| compound | space group | case | functional | lowest zone-center optical phonon frequency (negative if imaginary) [1/cm] |
|---|---|---|---|---|
| Ag3BiS4 | I-42m | with the lattice vectors of Ag3BiSe4 | PET-OMAD-S (machine-learned potential) | 48.39 |
| MgCo4Te2Se3 | P1 | - | PET-OMat-S (machine-learned potential) | 51.46 |
| RuRh2Pt | I-4m2 | uniaxial strain ε = +0.5% along [001] | HSE | 147.8 |
| V5Ga | Cmmm | - | HSE | 141.8 |
| Be2Mg2Se3Te | R3m | - | PET-MAD-S 1.6 (machine-learned potential) | 32.64 |
| InAl2B2N5 | Imm2 | uniaxial strain ε = +3% along [001] | r²SCAN | 129.4 |
| PtHg2Zn3 | P4/mmm | - | SG4 | 26.81 |
| ordered Cs0.5Rb0.5Au | P4/mmm | - | PET-OMAD-S (machine-learned potential) | 34.43 |